Computed values

Ru3Pt [Imm2], under biaxial strain of +2.25% in the (001) plane; DFT (r2SCAN); N(E) within ~0.2 eV of EF: 1.131 states/eV per atom; average vF: 3.825 10⁵ m/s; strain energy Es: 25.68 meV per atom; mean in-plane stress (negative in compression): 12.51 GPa
Ta3Si [Pm-3n], lattice fixed to that of Mo3Si; DFT (r2SCAN); N(E) within ~0.2 eV of EF: 0.890 states/eV per atom
NaLuVO4 [I4mm]; DFT (r2SCAN); N(E) within ~0.2 eV of EF: 0.493 states/eV per atom; spin polarisation in the vicinity of the Fermi level: 99.90 %; max. atomic spin moment ms: 0.979 μB
B1 indium nitride; revPBE (remark: doubtful); N(E) within ~0.2 eV of EF: 0.025 states/eV per atom
SiSn [I-4m2]; DFT (r2SCAN); N(E) within ~0.2 eV of EF: 0.378 states/eV per atom; average vF: 13.00 10⁵ m/s
RuCoSi4 [R-3m], 2 GPa; DFT-PBEsol; N(E) within ~0.2 eV of EF: 0.354 states/eV per atom
SnSi4C2Ge3 [Cm], under biaxial strain of -2% in the (001) plane; DFT (r2SCAN); N(E) within ~0.2 eV of EF: 0.053 states/eV per atom; strain energy Es: 10.19 meV per atom; mean in-plane stress (negative in compression): -4.739 GPa
TaNbAsP [Imm2], under biaxial strain of +1% in the (001) plane; DFT-PBE; N(E) within ~0.2 eV of EF: 0.173 states/eV per atom; strain energy Es: 3.398 meV per atom; mean in-plane stress (negative in compression): 3.358 GPa
CoPtAl2 [Fm-3m]; DFT-PBE; N(E) within ~0.2 eV of EF: 0.298 states/eV per atom; average vF: 6.499 10⁵ m/s; spin polarisation in the vicinity of the Fermi level: 11.50 %; isotropic shear modulus μ (Hill approximation): 77.29 GPa; polycrystalline Young's modulus (Hill): 202.1 GPa; single-crystal elastic constant C11: 241.5 GPa
PdPtCo2O4 [C2/m], under biaxial strain of -1% in the (010) plane; vdW-DF-cx; N(E) within ~0.2 eV of EF: 0.166 states/eV per atom
Zr4CN3 [Cmmm]; DFT-PBEsol; N(E) within ~0.2 eV of EF: 0.270 states/eV per atom
HfZrSe2Te2 [Pm], +2% uniaxial strain along [010], other dimensions held; PBE+D3(BJ); N(E) within ~0.2 eV of EF: 0.184 states/eV per atom; strain energy Es: 2.756 meV per atom; tension-positive uniaxial stress: 1.721 GPa